DFT results

Formula & Symmetry & Method & Bare intraband plasma frequency ħω_p [eV] & Minimum Drude plasma frequency over polarization directions [eV] & Energy of the lowest-lying plasmon [eV] & Plasmonic quality factor −ε1/ε2 at 633 nm & Solar absorptivity of the opaque material [%] & T_vis of a 10 nm film [%] \\
\hline
Ca2NiPd3Sb4 (calcium nickel palladium antimonide) & P-4m2 & r²SCAN & 4.09 & 3.40 & 13.71 & 0.57 & 40 & 50 \\